WC predicts that the (010) surface of HfTaNbC3 [Imm2] (9.0 Å film) (remark: doubtful: it includes the strain energy of another functional's geometry) has a surface energy of 1.8 J/m2.

GGA-PBE gives a (100) slab of NbMoAs2 [No. 44] (6.7 Å film) (remark: doubtful: it includes the strain energy of another functional's geometry) a surface energy of 1.9 J/m2.

PW91 predicts that a (010) slab of Co2Ag2Al3 [No. 8] (7.1 Å film) (remark: doubtful: it includes the strain energy of another functional's geometry) has a surface energy of 1.7 J/m2.

LDA predicts that the (11-20) surface of HfTiC [R3m] (6.3 Å film) (remark: doubtful: it includes the strain energy of another functional's geometry) has a surface energy of 3.3 J/m2.